DFT results

* Ge-doped wurtzite Zn0.67Mg0.33O with Ge on 4.17% of cation sites and charge-compensating vacancies on 4.17% of cation sites, stress-free, Zn28Mg16Ge2O48 SQS supercell, one configuration, monodomain: r2SCAN+rVV10 (remark: not checked against measurements) elastic stiffness constant C11 185 GPa, elastic stiffness constant C12 109 GPa, elastic stiffness constant C13 91 GPa, elastic stiffness constant C33 152 GPa, elastic stiffness constant C44 41 GPa
* Ge-doped wurtzite ZnO with Ge on 2.08% of cation sites and charge-compensating vacancies on 2.08% of cation sites, stress-free, Zn46GeO48 SQS supercell, one configuration, monodomain: HSE06 (remark: not checked against measurements) elastic stiffness constant C11 199 GPa, elastic stiffness constant C12 111 GPa, elastic stiffness constant C13 96 GPa, elastic stiffness constant C33 205 GPa, elastic stiffness constant C44 41 GPa
* Pca2₁ HfO2 with Sc on 9.38% and V on 9.38% of the cation sites, zero external stress, one Hf26Sc3V3O64 SQS supercell, one domain, index 1 for the long axis and 3 for the polar axis, pointing along P relative to fluorite: PBEsol (remark: not checked against measurements) elastic stiffness constant C11 265 GPa, elastic stiffness constant C22 334 GPa, elastic stiffness constant C33 333 GPa, elastic stiffness constant C23 108 GPa, elastic stiffness constant C13 57 GPa, elastic stiffness constant C12 95 GPa
* Pca2₁ Hf0.5Zr0.5O2 with Y on 12.5% and Mo on 6.25% of the cation sites, zero external stress, one Hf13Zr13Y4Mo2O64 SQS supercell, one domain, index 1 for the long axis and 3 for the polar axis, pointing along P relative to fluorite: HSE06 (remark: not checked against measurements) elastic stiffness constant C11 253 GPa, elastic stiffness constant C22 356 GPa, elastic stiffness constant C33 356 GPa, elastic stiffness constant C23 111 GPa, elastic stiffness constant C13 66 GPa, elastic stiffness constant C12 96 GPa
* w-Zn0.67Mg0.33O with Na at 8.33% of the metal sites and charge-balancing vacancies at 4.17% of the O sites, stress-free, Zn28Mg16Na4O46 SQS supercell, one configuration, monodomain: r2SCAN (remark: not checked against measurements) elastic stiffness constant C11 167 GPa, elastic stiffness constant C12 96 GPa, elastic stiffness constant C13 84 GPa, elastic stiffness constant C33 153 GPa, elastic stiffness constant C44 37 GPa
* polar orthorhombic (Pca21) Hf0.5Zr0.5O2 with Y on 6.25% of the cation sites and P on 6.25% of the cation sites, stress-free, one quasi-random Hf14Zr14Y2P2O64 cell, single domain, axis 1 the long one and 3 along the polarization as counted from fluorite: PBEsol (remark: not checked against measurements) elastic stiffness constant C11 287 GPa, elastic stiffness constant C22 308 GPa, elastic stiffness constant C33 317 GPa, elastic stiffness constant C23 126 GPa, elastic stiffness constant C13 108 GPa, elastic stiffness constant C12 116 GPa
* Zr-doped wurtzite ZnO with Zr on 2.08% of cation sites and charge-compensating vacancies on 2.08% of cation sites, stress-free, Zn46ZrO48 SQS supercell, one configuration, monodomain: PBEsol (remark: not checked against measurements) elastic stiffness constant C11 190 GPa, elastic stiffness constant C12 117 GPa, elastic stiffness constant C13 100 GPa, elastic stiffness constant C33 194 GPa, elastic stiffness constant C44 36 GPa
* polar Pca2₁ Hf0.25Zr0.75O2 containing Sc on 12.5% of cation sites together with compensating O-site vacancies on 3.12% of O sites, zero external stress, one Zr21Hf7Sc4O62 SQS supercell, one domain, index 1 for the long axis and 3 for the polar axis, pointing along P relative to fluorite: HSE06 (remark: not checked against measurements; the polar phase is strongly distorted) elastic stiffness constant C11 310 GPa, elastic stiffness constant C22 393 GPa, elastic stiffness constant C33 405 GPa, elastic stiffness constant C23 128 GPa, elastic stiffness constant C13 90 GPa, elastic stiffness constant C12 122 GPa
* ZrO2 in the polar orthorhombic Pca2_1 structure with Se substituted on 3.12% of the anion sites, cell and ions relaxed to zero stress, Zr32O62Se2 cell, single-domain state, 1 along the long axis, 3 along P measured from the fluorite phase: LDA (remark: not checked against measurements) elastic stiffness constant C11 371 GPa, elastic stiffness constant C22 329 GPa, elastic stiffness constant C33 322 GPa, elastic stiffness constant C23 124 GPa, elastic stiffness constant C13 123 GPa, elastic stiffness constant C12 184 GPa
* polar orthorhombic (Pca21) ZrO2 with V on 3.12% of the cation sites and N on 1.56% of the anion sites, stress-free, one quasi-random Zr31VO63N cell, single domain, axis 1 the long one and 3 along the polarization as counted from fluorite: PBEsol (remark: not checked against measurements) elastic stiffness constant C11 333 GPa, elastic stiffness constant C22 362 GPa, elastic stiffness constant C33 358 GPa, elastic stiffness constant C23 120 GPa, elastic stiffness constant C13 101 GPa, elastic stiffness constant C12 128 GPa
* Pca2₁ ZrO2 with Y on 6.25% and V on 6.25% of the cation sites, zero external stress, one Zr28Y2V2O64 SQS supercell, one domain, index 1 for the long axis and 3 for the polar axis, pointing along P relative to fluorite: LDA (remark: not checked against measurements) elastic stiffness constant C11 334 GPa, elastic stiffness constant C22 358 GPa, elastic stiffness constant C33 360 GPa, elastic stiffness constant C23 124 GPa, elastic stiffness constant C13 111 GPa, elastic stiffness constant C12 133 GPa
* wurtzite GaN co-doped with Ca (25% of cation sites) and Nb (12.5% of cation sites), stress-free, Ga30Ca12Nb6N48 SQS supercell, one configuration, monodomain: LDA (remark: not checked against measurements) elastic stiffness constant C11 208 GPa, elastic stiffness constant C12 102 GPa, elastic stiffness constant C13 89 GPa, elastic stiffness constant C33 163 GPa, elastic stiffness constant C44 44 GPa
* polar Pca2₁ Hf0.75Zr0.25O2 containing Al on 6.25% of cation sites together with compensating O-site vacancies on 1.56% of O sites, zero external stress, one Hf23Zr7Al2O63 SQS supercell, one domain, index 1 for the long axis and 3 for the polar axis, pointing along P relative to fluorite: LDA (remark: not checked against measurements) elastic stiffness constant C11 361 GPa, elastic stiffness constant C22 398 GPa, elastic stiffness constant C33 404 GPa, elastic stiffness constant C23 139 GPa, elastic stiffness constant C13 117 GPa, elastic stiffness constant C12 148 GPa
* wurtzite GaN co-doped with Be (25% of cation sites) and Ge (25% of cation sites), stress-free, Ga24Be12Ge12N48 SQS supercell, one configuration, monodomain: r2SCAN+rVV10 (remark: not checked against measurements) elastic stiffness constant C11 373 GPa, elastic stiffness constant C12 122 GPa, elastic stiffness constant C13 90 GPa, elastic stiffness constant C33 412 GPa, elastic stiffness constant C44 107 GPa
* orthorhombic Pca2_1 HfO2:Mg (3.12% of cation sites) with compensating vacancies on 1.56% and additional uncompensated vacancies on 1.56% of the O sites, zero external stress, one Hf31MgO62 SQS supercell, one domain, index 1 for the long axis and 3 for the polar axis, pointing along P relative to fluorite: HSE06 (remark: not checked against measurements) elastic stiffness constant C11 359 GPa, elastic stiffness constant C22 400 GPa, elastic stiffness constant C33 400 GPa, elastic stiffness constant C23 128 GPa, elastic stiffness constant C13 103 GPa, elastic stiffness constant C12 136 GPa
* Pca2₁ Hf0.5Zr0.5O2 with Ge on 3.12% and Ce on 3.12% of the cation sites, zero external stress, one Hf15Zr15GeCeO64 SQS supercell, one domain, index 1 for the long axis and 3 for the polar axis, pointing along P relative to fluorite: HSE06 (remark: not checked against measurements) elastic stiffness constant C11 324 GPa, elastic stiffness constant C22 401 GPa, elastic stiffness constant C33 399 GPa, elastic stiffness constant C23 134 GPa, elastic stiffness constant C13 95 GPa, elastic stiffness constant C12 126 GPa
* Pca2₁ HfO2 with Sr on 6.25% and Nb on 12.5% of the cation sites, zero external stress, one Hf26Nb4Sr2O64 SQS supercell, one domain, index 1 for the long axis and 3 for the polar axis, pointing along P relative to fluorite: r2SCAN (remark: not checked against measurements) elastic stiffness constant C11 292 GPa, elastic stiffness constant C22 371 GPa, elastic stiffness constant C33 384 GPa, elastic stiffness constant C23 126 GPa, elastic stiffness constant C13 89 GPa, elastic stiffness constant C12 111 GPa
* wurtzite ZnO co-doped with Na (8.33% of cation sites) and B (8.33% of cation sites), stress-free, Zn40Na4B4O48 SQS supercell, one configuration, monodomain: LDA (remark: not checked against measurements) elastic stiffness constant C11 175 GPa, elastic stiffness constant C12 105 GPa, elastic stiffness constant C13 98 GPa, elastic stiffness constant C33 190 GPa, elastic stiffness constant C44 36 GPa
* polar orthorhombic (Pca21) HfO2 with Mg on 6.25% of the cation sites and W on 6.25% of the cation sites, stress-free, one quasi-random Hf28Mg2W2O64 cell, single domain, axis 1 the long one and 3 along the polarization as counted from fluorite: r2SCAN (remark: not checked against measurements) elastic stiffness constant C11 324 GPa, elastic stiffness constant C22 389 GPa, elastic stiffness constant C33 387 GPa, elastic stiffness constant C23 122 GPa, elastic stiffness constant C13 87 GPa, elastic stiffness constant C12 122 GPa
* Pca2₁ Hf0.5Zr0.5O2 with Ba on 3.12% and W on 3.12% of the cation sites, zero external stress, one Hf15Zr15BaWO64 SQS supercell, one domain, index 1 for the long axis and 3 for the polar axis, pointing along P relative to fluorite: PBEsol (remark: not checked against measurements) elastic stiffness constant C11 313 GPa, elastic stiffness constant C22 361 GPa, elastic stiffness constant C33 340 GPa, elastic stiffness constant C23 126 GPa, elastic stiffness constant C13 95 GPa, elastic stiffness constant C12 129 GPa
* polar orthorhombic (Pca21) HfO2 with La on 6.25% of the cation sites and H on 3.12% of the anion sites, zero external stress, one Hf30La2O62H2 SQS supercell, one domain, index 1 for the long axis and 3 for the polar axis, pointing along P relative to fluorite: r2SCAN (remark: not checked against measurements) elastic stiffness constant C11 349 GPa, elastic stiffness constant C22 384 GPa, elastic stiffness constant C33 379 GPa, elastic stiffness constant C23 128 GPa, elastic stiffness constant C13 102 GPa, elastic stiffness constant C12 137 GPa
* carbon-doped polar orthorhombic ZrO2 (space group Pca2_1), C on 3.12% of anion sites, compensating V_O on 3.12% of O sites, cell and ions relaxed to zero stress, Zr32C2O60 cell, single-domain state, 1 along the long axis, 3 along P measured from the fluorite phase: HSE06 (remark: not checked against measurements) elastic stiffness constant C11 342 GPa, elastic stiffness constant C22 406 GPa, elastic stiffness constant C33 406 GPa, elastic stiffness constant C23 136 GPa, elastic stiffness constant C13 104 GPa, elastic stiffness constant C12 133 GPa
* non-centrosymmetric orthorhombic HfO2 (Pca2_1) with a cation-site La fraction of 12.5%, a compensating O-site vacancy fraction of 3.12% and the dopants filling neighbouring cation sheets one at a time perpendicular to the a direction, cell and ions relaxed to zero stress, Hf28La4O62 cell, single-domain state, 1 along the long axis, 3 along P measured from the fluorite phase: r2SCAN (remark: not checked against measurements) elastic stiffness constant C11 341 GPa, elastic stiffness constant C22 372 GPa, elastic stiffness constant C33 370 GPa, elastic stiffness constant C23 130 GPa, elastic stiffness constant C13 113 GPa, elastic stiffness constant C12 140 GPa
* polar orthorhombic (Pca21) ZrO2 with Ga on 12.5% of the cation sites and compensating vacancies on 3.12% of the O sites, (111) film at 0% biaxial strain, one quasi-random Zr28Ga4O62 cell, single domain, axis 1 the long one and 3 along the polarization as counted from fluorite: r2SCAN (remark: not checked against measurements; the polar phase is strongly distorted) elastic stiffness constant C11 281 GPa, elastic stiffness constant C22 354 GPa, elastic stiffness constant C33 362 GPa, elastic stiffness constant C23 125 GPa, elastic stiffness constant C13 85 GPa, elastic stiffness constant C12 119 GPa